Compound  Space group  System  Method  Remark  Result
ReVSe4  Cm  at 4 GPa  DFT-LDA  -  electronic density of states near the Fermi level (within about 0.2 eV) 0.403 states/eV per atom
HgIr7  Fm-3m  -1% biaxial strain in the (111) plane  GGA-PBEsol  -  electronic density of states near the Fermi level (within about 0.2 eV) 1.024 states/eV per atom; strain energy per atom 6.399 meV atom⁻¹; average in-plane stress (tensile positive) -7.123 GPa
NiPt2W3  P4/mmm  -  HSE03  -  electronic density of states near the Fermi level (within about 0.2 eV) 0.533 states/eV per atom; VRH shear modulus G 159.3 GPa; VRH Young's modulus 408.8 GPa; single-crystal elastic constant C11 659.8 GPa; single-crystal elastic constant C12 104.1 GPa; single-crystal elastic constant C13 197.5 GPa
In2RhV5  P-4m2  -  v2-sregTM  -  electronic density of states near the Fermi level (within about 0.2 eV) 0.712 states/eV per atom
InAgAuPd  F-43m  -  LAK  -  electronic density of states near the Fermi level (within about 0.2 eV) 0.305 states/eV per atom; mean carrier speed at the Fermi energy 12.26 10⁵ m/s
AgPdF4  C2/m  -  AM05  -  electronic density of states near the Fermi level (within about 0.2 eV) 0.433 states/eV per atom
Al2WTi2  C2/m  at 5 GPa  HSE  -  electronic density of states near the Fermi level (within about 0.2 eV) 0.462 states/eV per atom
PtTbC2  Amm2  -2% uniaxial strain along [100]  r²SCAN  doubtful: the cells may be in different spin or electronic states, so their differences needn't come from the stated change  electronic density of states near the Fermi level (within about 0.2 eV) 1.159 states/eV per atom; mean carrier speed at the Fermi energy 1.067 10⁵ m/s; spin polarization P close to the Fermi level -85.12 %; largest on-site spin moment 5.688 μB
Cr2Ta5  R-3m  -  WC  -  electronic density of states near the Fermi level (within about 0.2 eV) 1.074 states/eV per atom
GaPt5As  P4/mmm  +1.5% shear strain between [100] and [001]  r2SCAN-L  -  electronic density of states near the Fermi level (within about 0.2 eV) 0.163 states/eV per atom
Ni3Pt4Cr  I4/mmm  -1.2% uniaxial strain along [001]  HISS  -  electronic density of states near the Fermi level (within about 0.2 eV) 0.290 states/eV per atom; spin polarization P close to the Fermi level -42.98 %; largest on-site spin moment 3.108 μB
Fe2CoCuB4  Imm2  -1.6% uniaxial strain along [100]  r²SCAN  -  electronic density of states near the Fermi level (within about 0.2 eV) 0.420 states/eV per atom; spin polarization P close to the Fermi level -23.25 %; largest on-site spin moment 1.226 μB
Zn4C  Pm-3m  -  vdW-DF-cx  -  electronic density of states near the Fermi level (within about 0.2 eV) 0.318 states/eV per atom; VRH shear modulus G 27.44 GPa; VRH Young's modulus 75.79 GPa; single-crystal elastic constant C11 129.8 GPa; single-crystal elastic constant C12 94.24 GPa; single-crystal elastic constant C44 36.69 GPa
AlCr2  I4/mcm  -  WC  -  electronic density of states near the Fermi level (within about 0.2 eV) 1.127 states/eV per atom
RuTa5Ge2  P-4m2  -  r2SCAN+D3(BJ)-ATM  -  electronic density of states near the Fermi level (within about 0.2 eV) 0.401 states/eV per atom
Al3RhPt2  P4/mmm  -  r²SCAN  -  electronic density of states near the Fermi level (within about 0.2 eV) 0.368 states/eV per atom